Simulation summary

At the ωB97M-V//PBE0-D3(BJ) level, the gas-phase reaction TaCl5(PH3) → TaCl5 + PH3 (remark: not checked against measurements) shows a ΔG_r at 298 K and 1 bar of 19 kJ/mol, a ΔG_r at 500 K and 1 bar of -10 kJ/mol and a ΔG_r at 700 K and 1 bar of -37 kJ/mol.